{"formula": "PbNaFrF₆", "sg": "P312", "xc": "r²SCAN", "average Bader charge of Fr [e]": 0.97, "average Bader charge of Na [e]": 0.91, "average Bader charge of Pb [e]": 2.48, "average Bader charge of F [e]": -0.73}
{"formula": "As₃Se₄", "sg": "C2/m", "xc": "r2SCAN+rVV10", "average Bader charge of As [e]": 0.50, "average Bader charge of Se [e]": -0.38}
{"formula": "sodium calcium orthophosphate", "sg": "Cmcm", "xc": "r²SCAN", "average Bader charge of Na [e]": 0.89, "average Bader charge of Ca [e]": 1.65, "average Bader charge of P [e]": 3.86, "average Bader charge of O [e]": -1.60}
{"formula": "cubic antiperovskite Ca₃SiO", "xc": "r²SCAN", "average Bader charge of Ca [e]": 1.37, "average Bader charge of Si [e]": -2.55, "average Bader charge of O [e]": -1.55}
{"formula": "In₈PtCe₂", "sg": "P4/mmm", "xc": "r²SCAN", "average Bader charge of Ce [e]": 1.21, "average Bader charge of Pt [e]": -1.34, "average Bader charge of In [e]": -0.14}
{"formula": "MoGaO₃", "sg": "C2/c", "xc": "r2SCAN+U", "average Bader charge of Ga [e]": 1.95, "average Bader charge of Mo [e]": 1.98, "average Bader charge of O [e]": -1.31}
{"formula": "Re₂Lu₅O₁₂", "sg": "C2/m", "xc": "r²SCAN", "average Bader charge of Lu [e]": 2.22, "average Bader charge of Re [e]": 2.29, "average Bader charge of O [e]": -1.31}
{"formula": "Cu5GaSe6", "sg": "Fmm2", "xc": "r²SCAN", "average Bader charge of Cu [e]": 0.49, "average Bader charge of Ga [e]": 1.04, "average Bader charge of Se [e]": -0.58}
{"formula": "BaTe2", "sg": "I4/mcm", "xc": "r2SCAN+rVV10", "average Bader charge of Ba [e]": 1.39, "average Bader charge of Te [e]": -0.70}
{"formula": "Cs3TlAu6S5", "sg": "P31m", "xc": "r2SCAN+rVV10", "average Bader charge of Cs [e]": 0.82, "average Bader charge of Tl [e]": 0.53, "average Bader charge of Au [e]": 0.00, "average Bader charge of S [e]": -0.60}
{"formula": "Zr2CuAl2", "sg": "C2/m", "xc": "r²SCAN", "average Bader charge of Zr [e]": 1.25, "average Bader charge of Cu [e]": -2.16, "average Bader charge of Al [e]": -0.18}
{"formula": "NiScP", "sg": "Pnma", "xc": "r²SCAN", "average Bader charge of Sc [e]": 1.57, "average Bader charge of Ni [e]": -0.21, "average Bader charge of P [e]": -1.36}